compound	case	functional	remark	result
H3O⁺-assisted cleavage of the Si-Si bond in the silicon model cluster SiH(OH)2-SiH3 by HF in water	with 3 extra water molecules treated explicitly, 1 mol L⁻¹ preassembled etchant, via an associative pathway	ωB97M-V/SMD//B3LYP-D4	this method missed its lab check; the change with temperature is unreliable	Gibbs energy barrier at 80 °C (largest rise from the reactants or any minimum reached first) 107.8 kJ/mol; log10 of the Eyring rate per bond in s⁻¹ (80 °C, 1 mol/L of preassociated etchant) -3.1
the aqueous oxidation of the Si-Si bond of SiH(SiH3)(OH)-SiH3 (a cluster model of silicon) by H2SO5	3 further explicit waters, etchant at 1 mol/L, its parts already together, multistep oxidation	ωB97M-V/SMD//B3LYP-D4	this method missed its lab check; the change with temperature is unreliable; probably too high, as this functional overestimates saddles with a long O-O bond	Gibbs energy barrier at 80 °C (largest rise from the reactants or any minimum reached first) 101.3 kJ/mol; log10 of the Eyring rate per bond in s⁻¹ (80 °C, 1 mol/L of preassociated etchant) -2.1; Gibbs energy barrier at 130 °C (largest rise from the reactants or any minimum reached first) 109.7 kJ/mol; log10 of the Eyring rate per bond in s⁻¹ (130 °C, 1 mol/L of preassociated etchant) -1.3
breaking of the Hf-O bond in a cluster model of HfO2, Hf(OH)3-OHf(OH)3, on reaction with HF in the aqueous phase	6 added explicit waters, c(etchant) = 1 mol/L, via initial addition of the new group to the metal	ωB97M-V/SMD//B3LYP-D4	this method missed its lab check; the change with temperature is unreliable; the metal has fewer neighbors than in many solids, so may react far more easily than its film; the metal may hold too few waters; ωB97M-V's barriers on metals are below measured ones; forms with a further bridge, which can be much lower, were left out	Gibbs energy barrier at 80 °C (largest rise from the reactants or any minimum reached first) 52.7 kJ/mol; log10 of the Eyring rate per bond in s⁻¹ (80 °C, 1 mol/L of etchant) 5.1
H3O⁺-assisted cleavage of the Si–N bond of Si(NHSiH3)F2-NHSiH3 (a Si3N4 model cluster) by H3PO4 in water	with 3 extra water molecules treated explicitly, 1 mol L⁻¹ preassembled etchant, via an associative pathway	ωB97M-V/SMD//B3LYP-D4	this method missed its lab check; the change with temperature is unreliable; ωB97M-V's Si-N barriers are far below those from measured etch rates	Gibbs energy barrier at 80 °C (largest rise from the reactants or any minimum reached first) 61.2 kJ/mol; log10 of the Eyring rate per bond in s⁻¹ (80 °C, 1 mol/L of preassociated etchant) 3.8; Gibbs energy barrier at 160 °C (largest rise from the reactants or any minimum reached first) 76.5 kJ/mol; log10 of the Eyring rate per bond in s⁻¹ (160 °C, 1 mol/L of preassociated etchant) 3.7
oxidation of the Ga–P bond in the GaP cluster model Ga(OH)2(H2O)-PH2 by H2O2 in aqueous solution	1 mol L⁻¹ etchant, stepwise oxidation mechanism, no extra explicit waters	ωB97M-V/SMD//B3LYP-D4	this method missed its lab check; the change with temperature is unreliable; B3LYP-D4 and ωB97M-V disagree, so the saddle may be misplaced; probably too high, as this functional overestimates saddles with a long O-O bond; the metal has fewer neighbors than in many solids, so may react far more easily than its film; the metal may hold too few waters; ωB97M-V's barriers on metals are below measured ones	Gibbs energy barrier at 80 °C (largest rise from the reactants or any minimum reached first) 107.4 kJ/mol; log10 of the Eyring rate per bond in s⁻¹ (80 °C, 1 mol/L of etchant) -3.0
Si-H scission by HF2⁻ (aq., Si(SiH3)(SnH3)(OH)-H cluster for SiGeSn)	with 3 extra explicit water molecules and 1 M etchant, via an associative route	ωB97M-V/SMD//B3LYP-D4	this method missed its lab check; the change with temperature is unreliable	Gibbs energy barrier at 80 °C (largest rise from the reactants or any minimum reached first) 66.4 kJ/mol; log10 of the Eyring rate per bond in s⁻¹ (80 °C, 1 mol/L of etchant) 3.0
aqueous HF-assisted peracetic acid oxidation of the Si-Si bond of SiHF2-SiH3, a cluster model for silicon	microsolvated by 3 additional waters, 1 M etchant with its components preassociated, oxidation via a stepwise route	ωB97M-V/SMD//B3LYP-D4	this method missed its lab check; the change with temperature is unreliable	Gibbs energy barrier at 80 °C (largest rise from the reactants or any minimum reached first) 65.8 kJ/mol; log10 of the Eyring rate per bond in s⁻¹ (80 °C, 1 mol/L of preassociated etchant) 3.1
the aqueous cleavage of the Si-N bond of Si(NH2)F2-NHSiH3 (a cluster model of silicon nitride) by H2PO4⁻	3 further explicit waters, etchant at 1 mol/L, associative path	ωB97M-V/SMD//B3LYP-D4	this method missed its lab check; the change with temperature is unreliable; probably overstates the barrier, as another protonated group would leave first; ωB97M-V's Si-N barriers are far below those from measured etch rates	Gibbs energy barrier at 80 °C (largest rise from the reactants or any minimum reached first) 41.0 kJ/mol; log10 of the Eyring rate per bond in s⁻¹ (80 °C, 1 mol/L of etchant) 6.8; Gibbs energy barrier at 160 °C (largest rise from the reactants or any minimum reached first) 55.0 kJ/mol; log10 of the Eyring rate per bond in s⁻¹ (160 °C, 1 mol/L of etchant) 6.3